DFT results

* Al3Zr4 (space group No. 191), additional atom of zirconium, having taken the site of one Al, which it pushed off: r2SCAN + dilute-defect thermodynamics (remark: not checked against measurements) low-T effective defect formation energy, E_f^eff, for the on-stoichiometry crystal 5.03 eV